crystal	case	method	mean bond length from W to the ligand's alcohol O [Å]	mean tungsten–carboxyl oxygen bond length [Å]	mean bond length ⟨W–O_oxo⟩ [Å]	average W–OH bond length [Å]	number of hydrogen bonds donated to outer-sphere water molecules	number of H-bonds accepted by the solute from the outer waters
aqueous [WO(C6H6O7)(OH)2]	octahedral, singlet, ligand bound by 1 alcohol O and 2 carboxyl O, protonated at carboxyl O ×2; ligand, in any protonation state: citrate	B3LYP-D4/C-PCM with 12 explicit outer waters	1.935	2.231	1.718	1.867	4	5